First-principles data

Crystal; Symmetry; Case; Method; Remark; Result
C3 Si2 Ti5; C2/m, #12; -; rMS-RPBEl; -; density of states within about 0.4 eV of the Fermi energy 0.331 states/eV per atom
Ta4SnC2As; P-6m2; Zr substituting for Ta (site 1 of 2), 1 in 16; r2SCAN meta-GGA; -; density of states within about 0.4 eV of the Fermi energy 0.378 states/eV per atom
Al1 Ba3 O1; Pm-3m, #221; -; AM05; -; density of states within about 0.4 eV of the Fermi energy 0.819 states/eV per atom
Mo1 N3 Ta2; Pmc2_1, #26; -; HSE06 hybrid DFT; -; density of states within about 0.4 eV of the Fermi energy 0.326 states/eV per atom
Al5 Co2 Ir2 Pt1; C2/m, #12; -; BLYP; -; density of states within about 0.4 eV of the Fermi energy 0.373 states/eV per atom
Al1 Pt3 Si4 Y2; P-4m2, #115; -; HSE12s; doubtful; density of states within about 0.4 eV of the Fermi energy 0.221 states/eV per atom
Al1 Rh3; P4/mbm, #127; neutral Rh vacancy (V_Rh) (13-fold site), 32-atom supercell; r2SCAN meta-GGA; -; density of states within about 0.4 eV of the Fermi energy 0.841 states/eV per atom
HfZr2TiSi8; Amm2; neutral Hf-on-Zr antisite, 36-atom cell; rMS-RPBEl; -; density of states within about 0.4 eV of the Fermi energy 0.267 states/eV per atom
Ti2Pt2S3Se5; Pm; neutral S vacancy (site 2 of 3), 24-atom cell; BEEF-vdW; -; density of states within about 0.4 eV of the Fermi energy 0.365 states/eV per atom
C14 Laves phase URe2; -; -; PBEsol+SOC; -; density of states within about 0.4 eV of the Fermi energy 1.776 states/eV per atom
Al2 Ca1 Pt3; P6/mmm, #191; Sc substitutional on Ca (Sc_Ca), 25% Sc-doped; HSE06 hybrid DFT; doubtful; density of states within about 0.4 eV of the Fermi energy 0.270 states/eV per atom
ordered ZrIn0.5Al0.5; P4/mmm, #123; neutral Al on the In site (Al_In), 32-atom supercell; vdW-DF; doubtful: the average over energy may be far from the value at the Fermi level itself, and can even change the other way; density of states within about 0.4 eV of the Fermi energy 0.684 states/eV per atom
Sc4RhPd2Ga; R-3m; Cu substituting for Pd, 1 in 8; SOGGA; -; density of states within about 0.4 eV of the Fermi energy 0.635 states/eV per atom
In3 Ni1 Si2 Y3; P31m, #157; neutral Y on the In site (Y_In), 27-atom supercell; HSE06 hybrid DFT; -; density of states within about 0.4 eV of the Fermi energy 0.377 states/eV per atom
C3 Cr2 Ta4; P3m1, #156; W substitutional on Ta (W_Ta) (site 4 of 4), 1 out of 16; DFT (PBEsol); -; density of states within about 0.4 eV of the Fermi energy 0.439 states/eV per atom
B1 In1 P2; R3m, #160; Ge substitutional on In (Ge_In) (site 2 of 2), 1 out of 8; OFR2; -; density of states within about 0.4 eV of the Fermi energy 0.153 states/eV per atom
Pt7 Ti1; C2/m, #12; Sc substitutional on Ti (Sc_Ti), 1 out of 4; rev-vdW-DF2; -; density of states within about 0.4 eV of the Fermi energy 0.839 states/eV per atom
C7 Ta6 W1; C2/m, #12; neutral W vacancy (V_W), 56-atom supercell; r²SCAN+SOC; -; density of states within about 0.4 eV of the Fermi energy 0.292 states/eV per atom
Ge2 Pd1 Zr2; P4/mbm, #127; neutral B interstitial (B_i), 30-atom supercell; BEEF-vdW; -; density of states within about 0.4 eV of the Fermi energy 0.422 states/eV per atom
Ag1 La4 Mg3; P4/mmm, #123; neutral La on the Mg site (La_Mg) (14-fold site), 32-atom supercell; HSE06 hybrid DFT; -; density of states within about 0.4 eV of the Fermi energy 0.827 states/eV per atom
FeCoGa; I4mm; neutral Ga-on-Co antisite, 27-atom cell; HSE06 hybrid DFT; -; "density of states within about 0.4 eV of the Fermi energy 0.297 states/eV per atom; spin polarization near the Fermi level -31.65 %; total magnetization of the cell 37.9 μB; largest single-site spin moment (m_max) 3.005 μB"
Al3 V2; P4/m, #83; In substitutional on Al (In_Al) (next to 6 Al and 6 V), 1 out of 18; HSEsol; -; density of states within about 0.4 eV of the Fermi energy 0.428 states/eV per atom
FeNiSe4; C2/m; -; r2SCAN meta-GGA; -; "density of states within about 0.4 eV of the Fermi energy 0.526 states/eV per atom; spin polarization near the Fermi level -38.87 %; largest single-site spin moment (m_max) 1.905 μB"
Co1 Ir2 Mo1; Cmcm, #63; neutral Co vacancy (V_Co), 32-atom supercell; BEEF-vdW; -; density of states within about 0.4 eV of the Fermi energy 0.847 states/eV per atom